First-principles data

[r²SCAN] Co2PtNiCu4 in P3m1, (11-20) surface, 6.4 Å film: surface energy = 1.94 J m-2
[LDA] cubic Ti₄C₃N in Pm3̄m, no. 221, oxygen replacing nitrogen, site fraction 1/4 (remark: doubtful: it includes the strain energy of another functional's geometry): ΔE_sub = -1.84 eV
[r2SCAN+D4] rhombohedral Cd₂Zn₃S₂Se₃ in R3m, no. 160, (112̄0) facet, 6.0 Å slab: E_vac − E_CBM = 3.72 eV
[HSE06+D3(BJ)] InGaSSe in R3m, neutral In-on-Se antisite (next to 3 In), 32-atom cell: calculated widest band gap in the vicinity of the Fermi level = 0.522 eV, calculated energy separation between the highest filled and lowest empty states = 0.000 eV
[HSE] triclinic SnGe₂Si₇ in P1, no. 1, neutral germanium vacancy (site 2 of 2), supercell of 30 atoms: calculated energy separation between the highest filled and lowest empty states = 0.000 eV
[HSE] monoclinic InGa₃Se₄Te₂ in Cm, no. 8, sulfur replacing tellurium (next to 3 Ga), S doping level: 25%: calculated widest band gap in the vicinity of the Fermi level = 1.464 eV, calculated energy separation between the highest filled and lowest empty states = 1.464 eV
[TM] rhombohedral KLi₆BiO₆ in R3̄m, no. 166, antimony replacing bismuth, site fraction 1/4: calculated widest band gap in the vicinity of the Fermi level = 2.142 eV, calculated energy separation between the highest filled and lowest empty states = 2.142 eV
[GGA-PBEsol] tetragonal CaCu₂GeS₄ in I4̄2m, no. 121: E_f = -0.77 eV/atom